According to r2SCAN+rVV10, a gain peak (mostly the symmetric Si-H stretch of SiH2 bonded to Cl and Si) in the infrared difference spectrum (after less before, reacting groups only, field normal to the surface, 20 cm-1 line width) of the step SiH2Cl2(g) → SiH2Cl* + Cl* (at two bonded surface atoms (bare Si and bare Si)) on otherwise H-covered Si(110) (1.3 nm² cell) (remark: not checked against measurements; this method's intensities are noisy on Si and Ge, and weak ones by twofold or more; the product may have lower forms) has a gain in integrated IR intensity per cell, taken as that of one line of matching height of 2.0 km/mol.
At the r²SCAN level, vacancy-mediated C diffusion on the O sublattice in HfO2 [Pca2_1] (path: the lowest for long-range travel along one line, charge 0) (remark: a rival form or path lies close; not checked against measurements) shows a lowest principal value of the elastic dipole difference, saddle point minus orientation-averaged ground state (positive = expansive) of -2.7 eV, an intermediate principal value of the saddle-point elastic dipole tensor relative to the orientation-averaged ground state (positive = expansive) of 9.1 eV and a largest principal value of the saddle-point elastic dipole tensor relative to the orientationally averaged ground-state dipole tensor (positive for lattice expansion) of 14.3 eV.
At the r²SCAN level, a Zn atom (bonded to 3 O; to 4 O without the defect; 1.66 Å from the defect) at an O vacancy (charge 0; the missing O was bonded to 4 Zn; nearest metals Zn at 1.4 Å, Zn at 1.7 Å, Zn at 2.1 Å, Zn at 2.5 Å and Zn at 3.6 Å) in amorphous ternary oxide containing indium and zinc in a mole ratio of 1 to 5 (remark: such values missed their lab check; a learned potential made the glass) shows a C_Q(⁶⁷Zn) of -15.9 MHz and a quadrupole asymmetry parameter η of 0.79.
According to ωB97X-D3(BJ), the transition state of the gas-phase protolysis Ga(CH3)3 + HCOOH → Ga(HCOO)(CH3)2 + CH4 (singlet path) has a d(H–C) of the forming bond of 1.44 Å and a Mayer bond order between the bond-forming H and C atoms of 0.44.
According to HSE, an interstitial Au atom (Au_i) in quartz (SiO2) [P3_221] (defect charge +2, electron spin 1/2, point symmetry ~C2) has a spin population summed over all Au atoms of 0.60 electrons, a spin population summed over all O atoms of 0.40 electrons and a spin population summed over all Si atoms of 0.00 electrons.
According to DD-r2SCAN, the N-vacancy pair (N_O–V_La) in hexagonal La2O3 (ground-state structure at each charge state q) (remark: not checked against measurements) has a minimum principal component of the elastic dipole tensor, charge state +2, Fermi level at the valence band maximum (positive for expansion) of 0.4 eV, a median eigenvalue of P_ij for q = +2 and E_F = E_v (positive = lattice expansion) of 1.1 eV and a largest principal elastic dipole component, q = +2, Fermi level referenced to and set at the VBM (positive sign for lattice dilation) of 7.9 eV.
According to GGA-PBEsol, Al-substituted rutile TiO2 (8-f.u. supercell, 2 Al_Ti, 1 oxygen vacancy) (most stable configuration found, (101)-oriented film, -2% in-plane biaxial strain, P1 symmetry) (remark: not checked against measurements) has a theoretical bandgap of 2.21 eV.
According to GGA-PBEsol, NiTaAs [Pnma] (r²SCAN geometry, b < a < c setting) has a Sharvin conductance per unit area through the (111) plane of 0.155 ×10¹⁵ S/m².